First-principles data

Q: What does Hartree-Fock give for TiGeO₄ (I4̄m2, #119) (biaxial ε∥ = -3%, (001) plane)?
A: The calculated Eg (direct) is 14.04 eV.

Q: What does PET-OMAD-S (machine-learned potential) give for Au3Cu (I4/mmm) (+2.4% biaxial strain in the (100) plane) (remark: without LO-TO splitting)?
A: The top zone-centre optical mode is 159 cm-1.

Q: What does TM give for CsYSTe (R3m)?
A: The cell volume per atom is 33.1 Å3/atom.

Task: estimate the LDA result for GaB3As3Sb (P3m1).
Answer: G_VRH 75.08 GPa, E_VRH 183.8 GPa, elastic tensor component C11 206.3 GPa, elastic tensor component C12 70.19 GPa, elastic tensor component C13 39.90 GPa and elastic tensor component C33 288.7 GPa

Q: What does PET-OMat-S+D3(BJ) (machine-learned potential) give for BaMgPH (P6₃mc, #186)?
A: The elastic tensor component C44 is 34.74 GPa, the νH is 0.225, the longitudinal sound velocity vl (polycrystalline) is 4.814 km s⁻¹, the S-wave velocity of the polycrystalline material is 2.867 km s⁻¹ and the Debye temperature from elastic constants is 334.5 K.

Q: What does HSE06 give for NiCu₂ (I4/mmm, #139) (in the unit cell of NiAu₂)?
A: The lowest zone-centre optic mode frequency (negative when imaginary) is 84.43 cm-1.

Task: estimate the PBEsol result for CsRb₂KH₄ (P4/mmm, #123).
Answer: static dielectric constant ε0 13.0

Q: What does PBEsol give for TlMgGaI2Br4 (C2)?
A: The S-wave velocity of the polycrystalline material is 1.182 km s⁻¹ and the Debye temperature from elastic constants is 122.7 K.

Task: estimate the HSE06 result for Pb₂HgSSe₂ (P3m1, #156) (in the unit cell of Cd₂HgSSe₂) (remark: doubtful: a control may not isolate what it is meant to, or may not be quite as described).
Answer: calculated band gap Eg 0.70 eV

Task: estimate the PBEsol result for Hf₂FePd₉ (P3̄m1, #164) (remark: not the ground state).
Answer: DOS within ~0.4 eV of EF 0.517 states/eV per atom, spin polarization near EF -37.89 %, G_VRH 90.88 GPa, E_VRH 236.8 GPa, highest Γ-point phonon frequency of the simulation cell 225.2 cm-1 and largest atomic spin magnetic moment 3.473 μB

Q: What does PET-MAD-S 1.6+D3(BJ) (machine-learned potential) give for TiSnPtS₆ (R3, #146) (under an applied pressure of 6 GPa)?
A: The cell volume per atom is 18.3 Å3/atom.

Task: estimate the HSE06 result for Ba₂P (Fm3̄m, #225) (remark: without LO-TO splitting).
Answer: top zone-centre optical mode 185 cm-1

Task: estimate the HSE06 result for Sr₅MgN₂Sb₂ (I4/mmm, #139).
Answer: ΔEf -0.94 eV/atom

Task: estimate the HISS result for 8H-SiC (P6₃mc, #186) (under an applied pressure of 6 GPa).
Answer: calculated Eg (direct) 4.466 eV
In experiments on SiC (3C, F-43m) at ambient pressure, the smallest direct gap is 6.0 eV (298 K).

Q: What does SG4 give for ZrNb₃Pd₄Ga₄ (Cm, #8) (remark: doubtful: it includes the strain energy of another functional's geometry)?
A: The ΔEf is -0.54 eV/atom.

Task: estimate the r2SCAN result for Ca₂Hf₃O₈ (C2/m, #12).
Answer: static dielectric constant ε0 14.5

Q: What does r2SCAN+D3(BJ) give for WSTe (P-3m1) (+2.4% biaxial strain in the (0001) plane, other dimensions held)?
A: The calculated band gap Eg is 0.30 eV.

Q: What does SevenNet-0 (machine-learned potential) give for HfPdZn₂ (P4/mmm, #123)?
A: The K0 is 144 GPa.

Q: What does r2SCAN give for Rh₂CdIn₃ (Fmmm, #69)?
A: The ΔEf is -0.41 eV/atom.

Q: What does r2SCAN give for Lu₂NO (R3̄m, #166)?
A: The calculated band gap Eg is 0.00 eV.

Task: estimate the PET-OMAD-S+D3(BJ) (machine-learned potential) result for RbNa2SbSeS3 (Cm).
Answer: K0 22 GPa

Task: estimate the r2SCAN+rVV10 result for PbP (P-3m1).
Answer: mean Fermi speed 8.001 10⁵ m/s

Task: estimate the r2SCAN result for ScNb4Cu (P4/mmm).
Answer: crystal density 7.495 g/cm3, avg. NN distance rNN 2.772 Å, cell parameter a 2.777 Å, c 13.79 Å and first-shell ⟨d⟩ at the Nb site 2.993 Å

Q: What does r2SCAN give for SrGa₄Se₇ (C2/c, #15)?
A: The crystal density is 4.489 g/cm3, the avg. NN distance rNN is 2.444 Å, the cell parameter a is 17.41 Å, the unit cell dimension b is 11.40 Å, the c is 7.144 Å and the conventional-cell β is 106.4 degrees.

Q: What does r2SCAN give for Fr₄AgAu₃S₄ (C2/m, #12)?
A: The ΔEf is -0.86 eV/atom.

Q: What does r2SCAN give for CaFe₂As₂ (P3̄m1, #164) (remark: not the ground state)?
A: The ΔEf is -0.53 eV/atom.

Task: estimate the r2SCAN result for FeBe₃ (P4/mmm, #123) (remark: not the ground state).
Answer: cell volume per atom 8.5 Å3/atom

Task: estimate the r2SCAN+rVV10 result for 1T-MoTe2 (P-3m1).
Answer: lowest zone-centre optic mode frequency (negative when imaginary) 114.3 cm-1

Task: estimate the PET-OMat-S (machine-learned potential) result for NbWIrCu (Pmm2, #25).
Answer: lowest zone-centre optic mode frequency (negative when imaginary) 80.82 cm-1

Task: estimate the MACE-MPA-0 (machine-learned potential) result for BaCaIn₂Al₂Te₈ (P422, #89).
Answer: G_VRH 12.74 GPa, E_VRH 31.52 GPa, highest Γ-point phonon frequency of the simulation cell 286.2 cm-1, excess enthalpy over a mechanical mixture of P4/nbm BaInAlTe₄ and P4/nbm CaInAlTe₄ 4.503 meV atom⁻¹, νH 0.237 and longitudinal sound velocity vl (polycrystalline) 2.783 km s⁻¹

Task: estimate the PET-OMat-S (machine-learned potential) result for InAl₃BN₅ (R3m, #160).
Answer: lowest zone-centre optic mode frequency (negative when imaginary) 79.91 cm-1

Q: What does evGW0@r2SCAN give for MgZn₂As₂ (P3̄m1, #164) (in the unit cell of MgZn₂P₂)?
A: The calculated band gap Eg is 0.83 eV.